DFT results

crystal & symmetry & theory & calculated band gap [eV] \\
\hline
TlGdZnS$_{3}$ & #63 & hybrid DFT (HSE06) & 3.16 \\
RaCuTe$_{2}$O$_{7}$ & #40 & hybrid DFT (HSE06) & 3.63 \\